DFT results

[r2SCAN on r2SCAN+rVV10 geometries] Cl-terminated Si(100)-(2×1) (one Cl per dimer atom), S atom (in Cl2S, which has no bond to the surface; bonded to 2 Cl) of reacted SOCl2 (split into Cl2S (with no bond to the surface) and O (on Si)), coverage 0.85 per nm² (remark: other products may be lower; less sure, as electrons probably drifted into a level that the hole pulls down): Q_Bader of S (final state, incl. core-hole charge) = 0.47 e, adsorbate Bader electron gain in the core-hole state (overstates charge transfer) = 0.18
[r²SCAN] 2H-molybdenum(IV) sulfide, selenium-on-sulfur substitution neighboring a hydrogen interstitial defect, 2H polytype, at the measured lattice, charge -1, atom: S with 1 H at 1.44 Å and 3 Mo at 2.43 to 2.73 Å, 1.4 Å from the defect: ground-state q_Bader(S) = -0.43 e, Bader charge difference Δq of S (defective minus pristine crystal) = 0.19 e
[r2SCAN on r2SCAN+rVV10 geometries] bare Co(0001) slab, S atom (bonded to 3 Co of the surface) of reacted SOCl2 (split into S (on Co), O (on Co) and 2 × Cl (on Co)), coverage 1.19 per nm² (remark: other products may be lower): ground-state partial charge on S from Bader analysis = -0.59 e, Q_Bader of S (final state, incl. core-hole charge) = -0.52 e, ground-state spin moment on the sulfur atom = 0.11 μB, S local spin moment in the core-ionized state = 0.07 μB, adsorbate Bader electron gain in the core-hole state (overstates charge transfer) = 0.95